DFT results

According to r2SCAN, Sr₂CuZnN (strontium copper zinc nitride) [P4/mmm, no. 123] has a computed bandgap energy of 0.0 eV. At the HSE12s level, cubic InN (-4.5% biaxial strain parallel to (110), zero out-of-plane strain) shows a computed smallest direct gap of 0.937 eV, a strain energy of 78.87 meV atom⁻¹ and an average in-plane stress (σxx + σyy)/2 (tensile > 0) of -19.35 GPa. Experiment gives unstrained InN (zincblende, F-43m) a band gap of 0.61 eV (direct).